DFT results

| compound | method | remark | result |
|---|---|---|---|
| 1L-PtSe₂/TaC(100) interface | r2SCAN+rVV10 | - | unrelaxed separation energy per unit area 1.17 J m⁻²; sheet-to-surface distance 2.73 Å; WF of the contact 3.65 eV; sheet-induced vacuum level shift 1.01 eV |
| Ge–Ga₀.₇₅Al₀.₂₅As heterointerface, pseudomorphic on Ge(110) | HSE06 + SOC | - | valence band discontinuity ΔEv (positive if higher in Ge) 0.737 eV; computed band gap of Ge 0.716 eV; computed band gap of Ga0.75Al0.25As 1.63 eV |
| Pmc2₁ AlGaN₂(100) [wurtzite (11-20)]/Pnma K₂SO₄(100) stack | r2SCAN+rVV10 with HSE06 band edges | - | valence band discontinuity ΔEv (positive if higher in AlGaN₂) 2.42 eV; conduction band discontinuity ΔEc (positive if higher in AlGaN₂) -0.773 eV |
| Fm3̄m MgS(100)/P6₃/mmc BN(0001) stack, fit 2 | r2SCAN+rVV10 with HSE06 band edges | - | valence band discontinuity ΔEv (positive if higher in MgS) 0.881 eV; conduction band discontinuity ΔEc (positive if higher in MgS) -0.801 eV |
| a-Al₀.₆Hf₀.₄O₁.₇ deposited on 4H-SiC | r2SCAN with hybrid band edges | a learned potential made the glass | valence band discontinuity ΔEv (positive if higher in 4H-SiC) 2.73 eV |
| Pmc2₁ AlGaN₂(010) [wurtzite (10-10)]/I4₁/amd YPO₄(110) stack | r2SCAN+rVV10 with HSE06 band edges | - | valence band discontinuity ΔEv (positive if higher in AlGaN₂) 2.24 eV; conduction band discontinuity ΔEc (positive if higher in AlGaN₂) -1.24 eV |
| Cmcm MgTi₂O₅(001) grown on R3̄ MgTiO₃(101̄4), fit 3 | r2SCAN+rVV10 | - | ideal work of separation (W_sep) 1.04 J m⁻²; closest atomic contact across the interface 1.92 Å; interface dipole potential step ΔV -1.27 eV |
| Pm3̄m BaZrO₃(100) grown on I4̄2d CdSnAs₂(100), fit 2 | r2SCAN+rVV10 | - | ideal work of separation (W_sep) 0.452 J m⁻²; closest atomic contact across the interface 1.84 Å; interface dipole potential step ΔV -0.900 eV |
| 1L-MoSSe (Se side down)/NiAl(110) interface | r2SCAN+rVV10 with HSE06 band edges | this method failed a lab check: a barrier's change between two contacts, against spectra | electron barrier height 0.783 eV; hole barrier height 1.16 eV |
| Pm-3m LuMg(110) on I-43d Sc4C3(110) | r2SCAN+rVV10 | - | closest atomic contact across the interface 2.26 Å |
| Im-3m Na(110) on Pnma TiSi(210), fit 2 | r2SCAN+rVV10 | - | ideal work of separation (W_sep) 1.03 J m⁻²; closest atomic contact across the interface 2.91 Å; work function of Na minus that of TiSi -1.53 eV |
| R3̄m SrNiF₆(101̄0)/P4̄2₁m BaSe₃(100) stack | r2SCAN+rVV10 with HSE06 band edges | - | valence band discontinuity ΔEv (positive if higher in SrNiF₆) -2.94 eV; conduction band discontinuity ΔEc (positive if higher in SrNiF₆) -0.959 eV |